DFT results

NH2NH(a) → NH2N(a) + H(a) on the Mo(111) facet; harmonic transition-state theory on RPBE//rev-vdW-DF2; 200 °C forward rate constant, log10(k/s⁻¹) 1.6; 300 °C forward rate constant, log10(k/s⁻¹) 3.6; 400 °C forward rate constant, log10(k/s⁻¹) 5.0; log10 of the backward rate constant in site⁻¹ s⁻¹ at 300 °C and unit coverages 1.2
Sn(NMe2)4 adsorbed on amorphous SiO2 with 4.1 OH per nm², coverage 0.69 per nm², intact; r2SCAN+rVV10 (remark: one small patch, and a learned potential made the glass; the surface is metastable, as it has a lower form; at best metastable, as a reacted form is lower in r2SCAN+rVV10); energy cost of deforming the surface to its adsorbed geometry 0.69 eV; energy cost of distorting the adsorbate from its free geometry to its adsorbed geometry 0.17 eV; interaction term of the adsorption energy, with adsorbate and surface in their deformed geometries -2.46 eV; non-local van der Waals contribution to the adsorption energy -0.57 eV
the product complex of the gas-phase ligand exchange RhF6 + AlCl3 → RhClF5 + AlCl2F, quartet; ωB97X-D3(BJ); r_Rh–F (bond cleaved in the reaction) 4.13 Å; rhodium-fluorine bond order from Mayer analysis for the bond that the reaction breaks 0.00; r_Al–Cl (bond cleaved in the reaction) 2.40 Å; aluminum-chlorine bond order from Mayer analysis for the bond that the reaction breaks 0.48; d(Rh–Cl) for the bond formed by the reaction 2.31 Å; Mayer bond order of the Rh–Cl bond formed in the reaction 0.83
surface-fluorinated monoclinic HfO2(-111) (F coverage: 18.3 atoms/nm²), ligand transfer F* + SiHCl(CH3)2 → Cl* + SiHF(CH3)2, which hands Cl to a top Hf atom (originally bonded to 5 F and 3 O), 1.31 nm² cell; r2SCAN+rVV10 (remark: the ligand ends on another atom; the starting site has a lower form; the surface is metastable, as it has a lower form); zero-point correction to ΔEr, non-interacting reactants to non-interacting products 0.00 eV
gallium nitride, nitrogen vacancy complexed with arsenic replacing nitrogen, charge -1, atom: N with 4 Ga at 1.89 to 2.00 Å, 3.4 Å from the defect; PBEsol ΔSCF on r2SCAN geometries (remark: such values missed their lab check); N 1s core-level binding energy shift from the defect-free crystal -0.82 eV
otherwise H-covered 4H-SiC(000-1), reaction H(g) + CH3* → CH4(g) (abstraction by a radical) at a surface C atom, a neighbouring C bears H, 0.98 nm² cell; r2SCAN+rVV10 (remark: not checked against measurements); adsorption energy E_ads of the reactant (negative = exothermic) -0.03 eV; reaction energy from separated reactants to separated products -1.07 eV; ΔE (separated reactants → adsorbed products, before desorption) -1.21 eV; desorption energy of the gas-phase product 0.14 eV
otherwise clean Si0.5Ge0.5(001)-(2×1) coherently strained to Si (−2.0% strain), reaction PH2* → PH* + H* (decomposition of an adsorbed fragment; the group's H moves to a surface Si atom that is two bonds from its site, and its P atom bonds to a surface Ge atom that is two bonds from its site) at the two atoms of one dimer (Si-PH2 and Si-H), 2.36 nm² cell; HSE06-D3(BJ)//r2SCAN+rVV10 (remark: not checked against measurements; one random arrangement of the alloy; the reference surface relaxed to a lower form); E_rxn to the product, at the best site located -0.23 eV
cubic BAs [F-43m], W on B's site; r2SCAN with HSE06 band edges (remark: a further charge may be stable); most positive stable charge state 1 e